Within RPBE on r2SCAN geometries, Pb substituting for Hf at the I2 intrinsic stacking fault on (0001) in hexagonal Hf (P63/mmc) (remark: not checked against measurements) is found to have a segregation energy (on the site nearest the fault plane, negative if bound) of -0.508 eV.